DFT results

Formula  Space group  Theory  Result
HfSn2SiO8  I-4m2, no. 119  PET-OMat-S (machine-learned potential)  GH 55.01 GPa; Young's modulus E in the Hill approximation 149.0 GPa; elastic stiffness coefficient c11 277.6 GPa; elastic stiffness coefficient c12 72.42 GPa; elastic stiffness coefficient c13 120.9 GPa; elastic stiffness coefficient c33 396.9 GPa
Sc2TiS4  Cmmm, no. 65  HSE06  GH 55.26 GPa; Young's modulus E in the Hill approximation 135.4 GPa; Poisson's ratio from the Hill-averaged bulk and shear moduli 0.225; polycrystalline longitudinal sound velocity 6.841 km/s; shear sound speed (polycrystalline) 4.074 km/s; Debye temperature from elastic constants 503.6 K